Simulation summary

Rh2O2F3 [C2/c] by r²SCAN → formation energy -1.5 eV/atom
Zn2SnGeN4 [I-4] by r²SCAN → formation energy -0.2 eV/atom
YbRh<sub>3</sub>B<sub>2</sub> [P6/mmm, hexagonal] by r²SCAN → formation energy -0.7 eV/atom
LiCa4B3N6 [Im-3m] by r²SCAN → formation energy -1.3 eV/atom
Pr(OH)3 [P63/m] by r²SCAN → formation energy -2.1 eV/atom [experiment: formation enthalpy = -1419 kJ/mol (298 K)]
Sr<sub>2</sub>EuRuO<sub>6</sub> [P2<sub>1</sub>/c, monoclinic] by r²SCAN → formation energy -2.5 eV/atom
RbBO2 [R-3c] by r²SCAN → formation energy -2.4 eV/atom [experiment: formation enthalpy = -971 kJ/mol (298 K)]
lanthanum gallium silicate (La<sub>3</sub>Ga<sub>5</sub>SiO<sub>14</sub>) [P3, trigonal] by r²SCAN → formation energy -2.8 eV/atom
SrCaMnGaO<sub>5</sub> [C2, monoclinic] by r2SCAN+U → formation energy -2.7 eV/atom
trivanadium heptoxide (V<sub>3</sub>O<sub>7</sub>) [C2/c, monoclinic] by r2SCAN+U → formation energy -2.3 eV/atom [experiment: formation enthalpy = -2327.9 kJ/mol, or -2.4127 eV/atom (298 K)]
CaZn<sub>5</sub> [P6/mmm, hexagonal] by r²SCAN → formation energy -0.3 eV/atom [experiment: formation enthalpy = -33 kcal/mol (hexagonal, 298 K)]
Hf2CN [R-3m] by r²SCAN → formation energy -1.6 eV/atom
KErW2O8 [C2/c] by r²SCAN → formation energy -2.8 eV/atom
WAl<sub>5</sub> [P6<sub>3</sub>22, hexagonal] by r²SCAN → formation energy -0.2 eV/atom
CuCr<sub>4</sub>GeS<sub>8</sub> [F-43m, cubic] by r²SCAN → formation energy -0.9 eV/atom
SrAlB<sub>3</sub>O<sub>7</sub> [Cmme, orthorhombic] by r²SCAN → formation energy -3.0 eV/atom